First-principles data

RPBE//rev-vdW-DF2 run on dissociation of adsorbed AlH2(CH3O) into adsorbed AlH2 and CH3O on the Al-terminated Al3Ta(110) surface (remark: the top lies below the separated reactants or products) finished: activation barrier relative to the adsorbed reactant = 0.52 eV, transition-state level on the energy profile, with the gas-phase reactant as zero = -1.32 eV
optB88-vdW//rev-vdW-DF2 run on the reaction IrF6* + Si* → IrF5* + SiF* on Si-terminated IrSi(011) (axes b < a < c) (remark: this method puts whole depositions too far uphill) finished: ΔE of reaction with adsorbates at infinite separation = -2.41 eV
binary-encounter-Bethe (BEB) theory on Hartree-Fock orbitals with an ωB97M-V threshold run on gaseous SiHMe3, name: trimethylsilane (remark: not checked against measurements) finished: total EI cross section (100 eV) = 12.1 Å², total EI cross section (200 eV) = 9.36 Å², total EI cross section (500 eV) = 5.37 Å², total EI cross section (1000 eV) = 3.22 Å²
transition-state theory on optB88-vdW//r2SCAN+rVV10 run on clean (110) facet of W, reaction Mo(cht)(CO)3 → Mo(cht)(CO)2* + CO* (Mo(cht)(CO)3 = tricarbonyl(cycloheptatriene)molybdenum) at a full inhibitor layer of bis(dimethylamino)dimethylsilane (bound by SiMe2(NMe2)2 → SiC4H12N* + C2H6N*; 1.3 per nm²), A = 1.48 nm², P = 10 Pa (remark: not checked against measurements; a spectator ligand has slipped on or left its metal; from a constrained structure, not a true saddle; the inhibitors move aside, over an unknown barrier; the rate leaves out the wait in a deeper state, so may be far too fast; the top may be a constrained point on the way into the layer; with estimated vibrations) finished: log10 of the reverse rate constant in s⁻¹ at 250 °C = -19.4
transition-state theory on optB88-vdW//r2SCAN+rVV10 run on OH-terminated a-WO3 (4.1 OH/nm²) as a model for tungsten native oxide, reaction O-H* + Hf(NMe2)4 → O-Hf(NMe2)3* + HNMe2 (Hf(NMe2)4 = tetrakis(dimethylamido)hafnium) at a full inhibitor layer of trimethoxy(propyl)silane (bound by Si(nPr)(OMe)3 + H* → SiC5H13O2* + CH4O; 2.0 per nm²), A = 1.46 nm², P = 10 Pa (remark: not checked against measurements; from a constrained structure, not a true saddle; its electronic state is in doubt; one patch of a glass that a learned potential made; with estimated vibrations) finished: Arrhenius activation energy at 250 °C, relative to the adsorbed state = 0.94 eV, log10 k_fwd (k_fwd in s⁻¹, adsorbed reactant) at 250 °C = 4.4
PBEsol run on Ru adatom on the Al/Ru-terminated (110) surface of Os2Al3-type Ru2Al3, bulk-terminated surface (remark: not checked against measurements; its lowest form is Ru on Al's site plus Al adatom; this ideal face wouldn't be stable in equilibrium; uses lower magnetic states in which it wasn't relaxed) finished: E_f,eff (300 °C, stoichiometric bulk reference) = 1.37 eV
r2SCAN+rVV10 run on (Y, Nb)-codoped t-HfO2 (P42/nmc) with dopants on 6.25% and 6.25% of cation sites, respectively, zero pressure, one Hf28Y2Nb2O64 SQS (remark: the tetragonal cell is distorted, and is tetragonal only on average) finished: density (ρ) = 9.942 g/cm3
ωB97M-V/SMD//B3LYP-D4 run on aqueous cleavage of the Zn-O bond of Zn(OH)(H2O)2-OZn(OH)(H2O)2 (a cluster model of an oxide of In, Ga, Zn or Sn, such as IGZO or ITO) by oxalic acid, 1 M etchant, 3 more waters treated explicitly, bond from the metal to the incoming group forms first (remark: this method missed its lab check; the metal has fewer neighbors than in many solids, so may react far more easily than its film; the metal may hold too few waters; ωB97M-V's barriers on metals are below measured ones; forms with a further bridge, which can be much lower, were left out) finished: Gibbs free energy barrier at 25 °C (largest rise from the reactants or any preceding minimum) = 29.0 kJ/mol, decadic logarithm of the Eyring–Polanyi rate per bond in s⁻¹ at 25 °C with etchant at 1 mol dm⁻³ = 7.7
HSE06 run on O interstitial in amorphous In-Ga-Zn-O (In:Ga:Zn = 1:4:1), averaged across sites (remark: a learned potential made the glass; not checked against measurements, and a related check on crystals missed; the RPA puts such levels lower in energy) finished: (0/2−) level's depth below the conduction band minimum = 1.28 eV
ωB97M-V//ωB97X-D3(BJ) run on CF2ClCFCl⁺ formation from gas-phase CF2ClCF2Cl (e⁻ + CF2ClCF2Cl → CF2ClCFCl⁺ + F + 2e⁻), parent molecule: 1,2-dichlorotetrafluoroethane finished: thermochemical onset at 0 K = 13.57 eV
r2SCAN+rVV10 run on a-SiC:H with 42 at.% H (modeled as Si40C44H60), reaction Si-C + HF → Si-F + H-C of one molecule with one Si-C bond, at one 1.95 Å bond picked as typical, with the attacked Si bonded to 1 H and 3 C, and the leaving C to 4 Si at angles of 108°, 109° and 110° to the bond, before the molecule comes (remark: the glass is a bond-switching model) finished: net charge on the attacked Si by Bader partitioning = 2.70 e, Bader charge on the leaving C atom = -2.62 e
PBEsol run on VSi2 (P6222), off-center O on V's site (remark: not checked against measurements) finished: E_f − E_f,min for O sites, V-rich limit bounded by zero native defect formation energy = 2.16 eV, E_f − E_f,min for O sites, Si-rich limit bounded by zero native defect formation energy = 0.00 eV, formation energy relative to the most stable O site, at the midpoint of the chemical potential range = 0.00 eV
transition-state theory on r2SCAN+rVV10 run on model Ru native oxide: disordered RuO2 overlayer on Ru(0001), 3.8 OH per nm², reaction [C6H5N]H* + Hf(NMe2)4 → [C6H5N]Hf(NMe2)3* + HNMe2 (Hf(NMe2)4 = tetrakis(dimethylamido)hafnium) at a full inhibitor layer of aniline (bound by aniline + OH* → C6H6N* + H2O; 3.8 per nm²), A = 1.57 nm², P = 10 Pa (remark: not checked against measurements; a higher saddle may lie on the way; an unconfirmed saddle; one patch of a glass that a learned potential made; with estimated vibrations) finished: log10 of the pre-exponential factor for the reaction from the adsorbed state in s⁻¹ at 250 °C = 10.0
r2SCAN run on amorphous In-Ga oxide (In:Ga = 1:1), O atom (bonded to 2 In and 1 Ga; 2.52 Å from the defect) at interstitial H (charge -1; as H on metal; nearest metals Ga at 1.7 Å, Ga at 2.2 Å, In at 2.3 Å, In at 2.9 Å and Ga at 3.1 Å) (remark: not checked against measurements; a learned potential made the glass; usually not the lowest form at this charge; includes a lasting rearrangement of the glass; without the cell's charged background, about 0.2 eV higher per unit of positive charge; with the core hole its sign may differ) finished: ΔE_B(O 1s, initial state) with respect to the pristine-film O average = -0.30 eV, initial-state ΔBE(O 1s) vs. the same atom without the defect = -0.31 eV
PBEsol run on rutile TiO2 with 2 Al for Ti and 1 O vacancy in 8 formula units, lowest arrangement found, (110) film strained 50% of the way to the lattice of IrO2, space group Cm, the ideal rutile cell's axes a ≤ b (remark: the same calculation in PBEsol on the r2SCAN+rVV10 structure missed its lab check) finished: high-frequency dielectric constant along a = 5.61, optical dielectric constant along the b axis = 5.61, ε_∞ (E ∥ c) = 6.38
CCSD(T)//PBE0-D3(BJ) run on gas-phase reaction SnMe3(OiPr) → SnMe3(OH) + propene (remark: not checked against measurements) finished: ΔH_298K for the reaction = 58.6 kJ/mol
r2SCAN+rVV10 run on Pca2₁ HfO2 with 6.25% Er on cation sites, compensated by vacancies on 1.56% of O sites, (111) film, biaxial strain ε = -2%, one quasi-random cation arrangement in a Hf30Er2O63 cell (remark: not checked against measurements) finished: lattice parameter a = 5.193 Å, unit-cell dimension along the b axis = 4.997 Å, unit-cell parameter c = 5.048 Å
r2SCAN run on Mn substituting for Ni at the coincidence interface of NiAl(110) with O-terminated α-quartz SiO2(0001), substituting on the most open Ni site, one solute atom per 1.74 nm², matched at 15:8 surface cells, rotated by 30°, SiO2 strained by 2.9% and 0.8% (remark: not checked against measurements; an idealized interface, with no sites tried inside the SiO2; the partner has distorted) finished: solute binding energy relative to a substitutional site in bulk NiAl, negative if bound = -0.56 eV
PBEsol run on 2H-MoS2 (P6_3/mmc, hexagonal), pair made of a C atom occupying a S lattice site and a Cl atom occupying a S lattice site (C_S–Cl_S), 2H phase, experimental lattice constants, charge state -1, C_3v symmetry finished: mean separation of the defect's carbon atom from 3 neighbouring molybdenum atoms = 1.996 Å
PBEsol run on zinc-blende InP, Ge hopping between interstitial positions, path: the lowest for long-range travel, charge +2 (remark: the same calculation in r2SCAN missed its lab check) finished: migration volume ΔV_m = ∂E_m/∂P = 2.9 Å^3, dE_m/dε for in-plane biaxial strain, (001) plane (ε > 0 in tension) = -11 meV/%, min. dE_m/dε over orientations (uniaxial stress ∥ [110], tensile ε > 0) = -31 meV/%, largest (most positive) strain coefficient of the migration energy among orientations, under uniaxial tension along [110] = 20 meV/%
r2SCAN+rVV10 run on dimethylaluminium chloride adsorbed on adsorbate-free NiAl(110), intact molecule, surface coverage 1.08 nm^-2 (remark: this method missed its lab check; counts from the monomer, though the vapour can be largely dimers) finished: E_ads (negative for stable adsorption) = -1.27 eV
PBEsol (partly with r2SCAN force constants) + T-matrix and Boltzmann transport run on cubic diamond (C), interstitial Cr atom (Cr_i), neutral charge state (remark: the same calculation in r2SCAN missed its lab check; from a small supercell, whose images affect the defect strongly; rough, as a distortion around the defect is nearly unstable) finished: threshold defect concentration (10% decrease in lattice thermal conductivity κ_lat, 300 K) = 6.7e+17 cm⁻³, threshold defect concentration (50% decrease in lattice thermal conductivity κ_lat, 300 K) = 7.9e+18 cm⁻³
r2SCAN run on monoclinic HfO2 (P2_1/c, monoclinic), pair made of a Si atom occupying a Hf lattice site and a Sn atom occupying a Hf lattice site (Si_Hf–Sn_Hf), charge -2, C1 symmetry, atom: the defect's Si, with 4 O as neighbours (remark: the structure may be metastable in r2SCAN) finished: Einstein frequency along the stiffest axis (all other atoms fixed) = 621 cm-1, Einstein-oscillator wavenumber ν̃_E for one atom vibrating along its second-stiffest axis in an otherwise rigid lattice = 596 cm-1, Einstein-oscillator wavenumber ν̃_E for one atom vibrating along its axis of smallest force constant in an otherwise rigid lattice = 556 cm-1
LDA run on polar orthorhombic (Pca21) ZrO2 with Sc on 3.12% of the cation sites and Cl on 1.56% of the anion sites, 0 GPa, Zr31ScO63Cl quasirandom supercell, single configuration, single domain, 1-axis on the long axis, 3-axis on the polarization vector as defined from cubic fluorite (remark: not checked against measurements) finished: piezoelectric coefficient e33 = -1.84 C m⁻², piezoelectric coefficient e31 = -1.28 C m⁻², piezoelectric coefficient e32 = -1.76 C m⁻², piezoelectric coefficient e15 = -0.22 C m⁻², piezoelectric coefficient e24 = 0.74 C m⁻²